Computed values

formula; system; functional; remark; EB(Co 2p3/2) (EF = 0, calibrated to one experimental line) [eV]
Co(0001) (clean surface); "surface Co atom (bonded to 9 Co, and to Ge of the adsorbate; level with the adsorbate-free surface's top heavy atom; one of 2 alike) beside reacted GeCl4 (split into Ge (on Co) and 4 × Cl (on Co)), coverage 1.19 per nm²"; PBEsol ΔSCF on r2SCAN+rVV10 geometries; "its lab check passed, but had no case like this; its calibration, in a metal, may not carry over; other products may be lower; about the mean of a spin-split line"; 778.22